HSE06 run on MgZrNb₂O₈ [P2, monoclinic], Y_Zr center, 1 in 4 finished: computed widest band gap in the vicinity of the Fermi level = 4.273 eV, computed occupied-unoccupied gap = 0.031 eV, total spin moment ms of the cell = 1 μ_B, maximum site-projected spin moment = 0.252 μ_B
PBEsol0 run on CsCr₅S₈ [C2/m, monoclinic], Se_S center (site 1 of 4), 1 in 16 (remark: not the ground state) finished: computed widest band gap in the vicinity of the Fermi level = 2.091 eV, computed occupied-unoccupied gap = 2.091 eV, total spin moment ms of the cell = 30 μ_B, maximum site-projected spin moment = 3.108 μ_B